Calculated properties

We ran HSE03 on a 2D sheet of Cr4S3OBr4 (remark: doubtful: the step to a band edge, which was taken from another method's bands, may not hold here) and found that its E_vac − E_CBM is 5.09 eV.

We ran GGA-PBEsol on a 2D sheet of Sc2BiSbSe4Te2 (isotropic in-plane strain of -2%) (remark: doubtful) and found that its E_vac − E_CBM is 3.29 eV.

We ran WC on a 2D sheet of PbSe (in the unit cell of SnSe) and found that its E_vac − E_CBM is 3.06 eV.

We ran PW91 on a sheet of SnO (on the lattice of CdO) and found that its E_vac − E_CBM is 2.96 eV.

When a sheet of MoTe2 (+3% uniaxial strain in its plane, at right angles to a shortest lattice vector) is calculated with r²SCAN, the E_vac − E_CBM is 4.08 eV.

We ran PBE0@PBE on a 2D sheet of ordered W0.5Mo0.5Te2 (isotropic in-plane strain of +2%) and found that its E_vac − E_CBM is 3.20 eV.

When a sheet of MoW3S2Se6 (-1.5% biaxial strain in its plane) is calculated with PW91 (remark: doubtful), the E_vac − E_CBM is 3.54 eV.

When a 2D sheet of ScTeCl is calculated with GGA-PBE, the E_vac − E_CBM is 4.87 eV.

We ran PBE+D3(BJ) on a sheet of BiSbS3 and found that its E_vac − E_CBM is 4.34 eV.

When a sheet of BiSb3Te6 is calculated with PBE+D3, the E_vac − E_CBM is 3.94 eV.

We ran TPSS on a 2D sheet of BiSbTe3 (+1.5% in-plane uniaxial strain perpendicular to the shortest lattice vector, other dimensions fixed) and found that its E_vac − E_CBM is 4.40 eV.

When a 2D sheet of WSe2 is calculated with GGA-PBEsol, the E_vac − E_CBM is 3.47 eV.

When a sheet of BP is calculated with revPBE+D3(BJ), the E_vac − E_CBM is 4.21 eV.

We ran revTPSS on a 2D sheet of ordered HfSe1.5S0.5 and found that its E_vac − E_CBM is 5.07 eV.

We ran GGA-PBE on a sheet of PtPdSe2S2 (+1.5% uniaxial strain along a shortest lattice vector, other dimensions held) (remark: doubtful) and found that its E_vac − E_CBM is 4.50 eV.

When a 2D sheet of CoCl2 (isotropic in-plane strain of +3.6%) is calculated with HSE, the E_vac − E_CBM is 4.10 eV.

We ran DFT-LDA on a 2D sheet of ordered W0.5Mo0.5STe (isotropic in-plane strain of +1%) and found that its E_vac − E_CBM is 4.25 eV.

When a 2D sheet of Sc2Sb4Te9 is calculated with HSEsol, the E_vac − E_CBM is 4.08 eV.

We ran PBE0@PBE on a 2D sheet of LiO4Cl and found that its E_vac − E_CBM is 0.87 eV.

We ran GGA-PBEsol on a sheet of SnPtTe4 (+3.6% biaxial strain in its plane) and found that its E_vac − E_CBM is 4.91 eV.

We ran HSE06@PBE on a 2D sheet of ordered AlTe0.25Se0.5S0.25 (isotropic in-plane strain of +3%) (remark: doubtful) and found that its E_vac − E_CBM is 3.73 eV.

When a sheet of GaTe is calculated with optB88-vdW, the E_vac − E_CBM is 3.97 eV.

We ran GGA-PBEsol on a 2D sheet of BiI3 and found that its E_vac − E_CBM is 3.92 eV.

When a sheet of HfZrSe4 is calculated with GGA-PBE, the E_vac − E_CBM is 5.08 eV.

When a 2D sheet of ordered Ge0.5Sn0.5S2 (in the unit cell of GeSnSe4) is calculated with GGA-PBE, the E_vac − E_CBM is 5.85 eV.

When a sheet of MoSSe is calculated with r²SCAN+rVV10 (remark: doubtful), the E_vac − E_CBM is 4.40 eV.

When a 2D sheet of MoS2 is calculated with GGA-PBE, the E_vac − E_CBM is 4.25 eV.

We ran GGA-PBEsol on a 2D sheet of GaSe (remark: doubtful) and found that its E_vac − E_CBM is 3.90 eV.

When a 2D sheet of LaOCl is calculated with GGA-PBEsol, the E_vac − E_CBM is 2.93 eV.

When a sheet of C (+4% uniaxial strain in its plane, at right angles to a shortest lattice vector) is calculated with AM05, the E_vac − E_CBM is 4.35 eV.

We ran rSCAN on a 2D sheet of Pt3SeS5 (isotropic in-plane strain of +0.75%) (remark: doubtful) and found that its E_vac − E_CBM is 4.79 eV.

We ran r²SCAN on a sheet of H2MnO2 (+1% biaxial strain in its plane) and found that its E_vac − E_CBM is 1.26 eV.